DFT results

Task: estimate the PBEsol result for the (100) surface of In2AlN2As [Imm2] (3.7 Å film).
Answer: calculated band gap 1.86 eV

Task: estimate the HSE06 result for the (100) surface of IrF4 [Fdd2] (9.4 Å film).
Answer: calculated band gap 0.71 eV

Task: estimate the HISS result for ScCuSSe [C2/m, #12].
Answer: calculated band gap 2.21 eV

Task: estimate the HSE06 result for a (100)-oriented film of TaNb8 (approximately 10 Å thick, with V on the outermost Nb sites).
Answer: calculated band gap 0.00 eV

Q: What does HSE06 give for Mg2ZnCdSSe3 [Cm]?
A: The calculated band gap is 2.60 eV.

Task: estimate the HSE06 result for HfTa2Al2(1 0 0) surface [P4/mbm, #127] (d_slab = 10.7 Å).
Answer: calculated band gap 0.00 eV

Q: What does r2SCAN+D3(BJ) give for a 2D sheet of TaW2SnS8 [Cm, #8] (layer count 2)?
A: The calculated band gap is 0.00 eV.

Q: What does N12-SX give for Bi2S2Se [R-3m, #166]?
A: The calculated band gap is 1.64 eV.

Q: What does HSE06 give for the (110) surface of TaAu5 [C2/m] (5.6 Å film)?
A: The calculated band gap is 0.00 eV.

Task: estimate the rev-vdW-DF2+U result for DyTl [Pm-3m, #221].
Answer: calculated band gap 0.00 eV

Q: What does HSE12s+SOC give for a (10-10)-oriented film of Ba2YS3 (thickness ≈ 14 Å, indices referred to the ordered cell, Pb substituted for the outermost Ba)?
A: The calculated band gap is 0.00 eV.

Measurements on Ga0.5In0.5As (alloy) find a band gap of 0.8 eV (polycrystal, 100 K, direct, n = 5e16 to 2.5e18 cm-3, photoconductivity).
Task: estimate the SG4 result for InGaAs2(11-20) surface [R-3m, #166] (d_slab = 9.6 Å).
Answer: calculated band gap 0.00 eV

Task: estimate the HSE06 result for Pd2Te3 [R-3, #148].
Answer: calculated band gap 0.00 eV

Task: estimate the r2SCAN result for Mg6ZnIn2 [P-62m, #189].
Answer: calculated band gap 0.00 eV

Q: What does HSE06 give for Pd2NiGe4(11-20) surface [R-3m, #166] (d_slab = 7.7 Å)?
A: The calculated band gap is 0.00 eV.

Q: What does HSE06 give for ZrAuIn(11-20) surface [P63mc, #186] (d_slab = 6.9 Å)?
A: The calculated band gap is 0.00 eV.

Task: estimate the HSE06 result for SrMg2F6(11-20) surface [P-31m, #162] (d_slab = 10.5 Å).
Answer: calculated band gap 8.19 eV

Q: What does HSE06 give for Y3Ni2CuAl3 [P-62m, #189]?
A: The calculated band gap is 0.00 eV.

Q: What does SOGGA give for TiNbVIr(1 1 0) surface [F-43m, #216] (d_slab = 8.7 Å)?
A: The calculated band gap is 0.00 eV.

Task: estimate the HSE06 result for Ba4SrPbCa2Se6S2 [P1].
Answer: calculated band gap 2.68 eV

Experiment gives bulk SnO (P4/nmm) a band gap of 0.7 eV.
Task: estimate the HSE06 result for tin monoxide(0 1 0) surface [P212121, #19] (d_slab = 5.4 Å).
Answer: calculated band gap 2.87 eV

Experiment gives SnO2 (P42/mnm) a band gap of 3.6 eV (tetragonal).
Q: What does WC give for rutile tin dioxide?
A: The calculated band gap is 1.06 eV.

Q: What does r2SCAN give for Ba2Zn(1 0 1) surface [I4/mcm, #140] (d_slab = 8.2 Å)?
A: The calculated band gap is 0.00 eV.

Task: estimate the HSE06 result for RbKAg2Te2 [P-3m1, #164].
Answer: calculated band gap 1.29 eV

Task: estimate the MS1 result for WMo2Ge6(0 0 1) surface [Fmmm, #69] (d_slab = 14.0 Å).
Answer: calculated band gap 0.00 eV

Q: What does HSE12s+SOC give for a (11-20)-oriented film of Y4C2Te (thickness ≈ 7 Å, indices referred to the ordered cell, Se substituted for the outermost Te)?
A: The calculated band gap is 0.00 eV.

Q: What does PBEsol give for TaTi2O6 [P-31m]?
A: The calculated band gap is 0.00 eV.

Q: What does HSE06 give for Al5P3As2 [C2, #5]?
A: The calculated band gap is 2.19 eV.

Experimentally, bulk MnCu2Al (Heusler, Fm-3m) has a band gap of 0 eV (metallic, no gap).
Q: What does PBEsol give for L21 MnCu2Al(1 1 0) surface (d_slab = 4.1 Å)?
A: The calculated band gap is 0.00 eV.

Q: What does HISS give for Ti2TaBi(1 1 0) surface [P4/mmm, #123] (d_slab = 7.4 Å)?
A: The calculated band gap is 0.00 eV.

Task: estimate the HSE06 result for In2ZrTe3(0 1 0) surface [C2/m, #12] (d_slab = 6.4 Å).
Answer: calculated band gap 0.46 eV

Task: estimate the HSE06 result for Sr2TaNbN2O4 [I4, #79].
Answer: calculated band gap 2.75 eV